Computed values

| formula | space group | case | functional | DOS within ~0.4 eV of EF [states/eV per atom] |
|---|---|---|---|---|
| Zr2IrCo3 | R-3m | - | r2SCAN | 1.137 |
| ScPdIn5 | P4/mmm | Zr_Sc center, substituted fraction x = 1/4 | r2SCAN+SOC | 0.382 |